PET-MAD-S 1.6+D3(BJ) (machine-learned potential) gives Y2Sc3Al2N7 (R3m, rhombohedral) (+0.5% biaxial strain in the (0001) plane) an E_strained − E_unstrained of 0.850 meV atom⁻¹ and a mean biaxial stress (tension positive) of 2.363 GPa.